Computed values

* one adsorbed Mn atom on an Ir(111) substrate: DFT-PBEsol (remark: the same calculation in r2SCAN+rVV10 missed its lab check on barriers) minimum activation energy for surface diffusion by hopping 0.213 eV
* one adsorbed Rh atom on an Mo(100) substrate: RPBE (remark: the same calculation in r2SCAN+rVV10 missed its lab check on barriers) minimum activation energy for surface diffusion by hopping 0.758 eV, hopping diffusion barrier along the second easiest direction 0.819 eV
* one adsorbed C atom on an Co(0001) substrate: r2SCAN+rVV10 (remark: this method missed its lab check on barriers) minimum activation energy for surface diffusion by hopping 0.159 eV
* one adsorbed Pt atom on an Ru(0001) substrate: DFT-PBEsol (remark: the same calculation in r2SCAN+rVV10 missed its lab check on barriers) minimum activation energy for surface diffusion by hopping 0.274 eV
* one adsorbed Sb atom on an Cu(111) substrate: r2SCAN+rVV10 (remark: this method missed its lab check on barriers) minimum activation energy for surface diffusion by hopping 0.035 eV
* one adsorbed Pt atom on an Ta(110) substrate: DFT-PBEsol (remark: the same calculation in r2SCAN+rVV10 missed its lab check on barriers) minimum activation energy for surface diffusion by hopping 0.671 eV
* one adsorbed Ru atom on a (111)-oriented Rh substrate compressed by 1.5% along both in-plane directions: DFT-PBEsol (remark: not checked against measurements) minimum activation energy for surface diffusion by hopping 0.181 eV
* a single Ir adatom on W(110): r2SCAN+rVV10 (remark: this method missed its lab check on barriers) minimum activation energy for surface diffusion by hopping 0.925 eV
* isolated Pt atom on pristine W₂N(001) (tetragonal, prototype β-Mo₂N): rev-vdW-DF2 (remark: the same calculation in r2SCAN+rVV10 missed its lab check on barriers; the surface is metastable, as it has a lower form) minimum activation energy for surface diffusion by hopping 1.622 eV, hopping diffusion barrier along the second easiest direction 1.749 eV
* individual Ag adatom on monolayer graphene: r2SCAN+rVV10 (remark: this method missed its lab check on barriers) minimum activation energy for surface diffusion by hopping 0.002 eV
* one adsorbed Mo atom on an Ag(110) substrate: DFT-PBEsol (remark: the same calculation in r2SCAN+rVV10 missed its lab check on barriers; the adatom is metastable, as it's lower once it enters or rearranges the surface) minimum activation energy for surface diffusion by hopping 0.191 eV, hopping diffusion barrier along the second easiest direction 1.350 eV, surface exchange barrier 0.191 eV
* a single Co adatom on bare α-quartz SiO2(0001), closed by siloxane bridges: rev-vdW-DF2 (remark: the same calculation in r2SCAN+rVV10 missed its lab check on barriers; the search for paths was incomplete; a saddle lies slightly off the traced path; the saddle is unconfirmed) minimum activation energy for surface diffusion by hopping 0.073 eV